First-principles data

| Compound | Symmetry | Case | Theory | Remark | Result |
|---|---|---|---|---|---|
| Ba2MgIrO6 | Fm-3m | - | DFT-PBE | not the ground state | density 7.136 g/cm³; mean distance to the nearest neighbour 2.167 Å; lattice constant a 8.176 Å; mean distance from the Ba site to its 12 nearest neighbours 2.892 Å |
| lanthanum zirconium indium carbide La₃Zr₃In₂C₂ | P4̄m2, tetragonal | - | DFT (r2SCAN) | - | density 6.701 g/cm³; mean distance to the nearest neighbour 2.587 Å; lattice constant a 4.877 Å; lattice constant c 9.835 Å; mean distance from the La site to its 2 nearest neighbours 2.541 Å |
| BaSrTi2O6 | Fm-3m | -1.2% biaxial strain in the (110) plane | DFT (LDA) | - | density 5.902 g/cm³; mean distance to the nearest neighbour 2.097 Å; shortest distance from Ti to its first shell of neighbours 1.929 Å; longest distance from Ti to its first shell of neighbours 1.949 Å; strain normal to the (110) plane 0.769 % |
| PbSnBi₂ intermetallic | R3m, rhombohedral | - | DFT (LDA) | - | density 9.958 g/cm³; mean distance to the nearest neighbour 3.124 Å; lattice constant a 4.269 Å; lattice constant c 23.58 Å; mean distance from the Sn site to its 6 nearest neighbours 3.116 Å |